Simulation summary

Formula	Space group	Method	V/N [Å³/atom]
Co2GeSi	P21	DFT (PBEsol)	11.2
Te4Se5	P1	DFT (PBEsol)	27.6